crystal	case	method	remark	ΔE_rxn for passivation at EF = (EC + EV)/2 of In0.5Ga0.5As (molecular N2 reservoir, negative = exothermic) [eV]	passivation ΔE (exothermic negative) for reaction with NH3 giving off 3/2 H2, Fermi level at gap center of In0.5Ga0.5As [eV]
an O vacancy with added N near the interface of Al2O3 on cation-terminated In0.5Ga0.5As(001)	0.1 Å into the In0.5Ga0.5As from interface 1, the upper cation-terminated (001) face of In0.5Ga0.5As against Al2O3	HISS	one site in one model; includes a wider rearrangement of the stack; not checked against measurements	0.90	2.13